First-principles data

[DFT-PBEsol] AgGaSeS [P-4], superlattice with a 2 + 2 repeat: ρ = 5.262 g/cm^3, mean nearest-neighbor separation = 2.401 angstrom, lattice parameter a = 5.791 angstrom, unit-cell parameter c = 10.87 angstrom, average distance from S to its 4 nearest neighbors = 2.414 angstrom, average distance from Se to its 4 nearest neighbors = 2.511 angstrom
[DFT-PBE] In2Al2PNSb2 [P3m1], superlattice with a 2 + 2 repeat: ρ = 4.678 g/cm^3, mean nearest-neighbor separation = 2.349 angstrom, lattice parameter a = 4.151 angstrom, unit-cell parameter c = 27.22 angstrom, mean nearest-neighbor distance dNN(N) = 1.868 angstrom, mean nearest-neighbor distance dNN(P) = 2.382 angstrom
[DFT-r2SCAN] CsSnClBr2 [P4/mmm]: ρ = 3.907 g/cm^3, mean nearest-neighbor separation = 3.085 angstrom, lattice parameter a = 5.857 angstrom, unit-cell parameter c = 5.536 angstrom, average distance from Br to its 2 nearest neighbors = 2.929 angstrom
[DFT-PBEsol] LaScTa2O8 [I-4]: ρ = 7.623 g/cm^3, mean nearest-neighbor separation = 1.962 angstrom, lattice parameter a = 5.196 angstrom, unit-cell parameter c = 10.87 angstrom, average distance from Ta to its 4 nearest neighbors = 1.888 angstrom
[DFT-r2SCAN] AlInB2Sb4 [P-4m2], superlattice with a 1 + 1 repeat: ρ = 5.445 g/cm^3, mean nearest-neighbor separation = 2.458 angstrom, lattice parameter a = 4.051 angstrom, unit-cell parameter c = 12.09 angstrom, average distance from In to its 4 nearest neighbors = 2.755 angstrom, average distance from Al to its 4 nearest neighbors = 2.624 angstrom
[DFT-PBEsol] ZrSnSe2S2 [Cmmm], superlattice with a 1 + 1 repeat: ρ = 4.862 g/cm^3, mean nearest-neighbor separation = 2.574 angstrom, lattice parameter a = 8.595 angstrom, length of lattice vector b = 8.977 angstrom, unit-cell parameter c = 3.824 angstrom, average distance from S to its 3 nearest neighbors = 2.566 angstrom
[DFT-PBE] TaNb3C2N2 [Pmm2], superlattice with a 2 + 2 repeat: ρ = 9.686 g/cm^3, mean nearest-neighbor separation = 2.205 angstrom, lattice parameter a = 3.049 angstrom, length of lattice vector b = 5.459 angstrom, unit-cell parameter c = 10.54 angstrom, average distance from N to its 6 nearest neighbors = 2.222 angstrom
[DFT-PBE] NaLiAl2S4 [P3m1], 2 + 2 superlattice: ρ = 2.002 g/cm^3, mean nearest-neighbor separation = 2.280 angstrom, lattice parameter a = 3.840 angstrom, unit-cell parameter c = 27.56 angstrom, average distance from Li to its 3 nearest neighbors = 2.335 angstrom, average distance from Na to its 3 nearest neighbors = 2.572 angstrom